Calculated properties

## amorphous InGaZnO4 generated with a cooling rate of 270 K/ps, In atom (bonded to 5 O; to 6 O without the defect; 2.71 Å from the defect) at an O vacancy holding two H (charge +2; as one H on metal and a hydroxyl; the missing O was bonded to 1 In, 1 Ga and 2 Zn; nearest metals Ga at 1.8 Å, Zn at 2.1 Å, In at 2.3 Å, Zn at 2.5 Å and Zn at 3.3 Å)
HSE06 on r2SCAN geometries results
remark: such values missed their lab check, which had only other elements; a learned potential made the glass
¹¹⁵In quadrupole coupling C_Q (eQV_zz/h): 340 MHz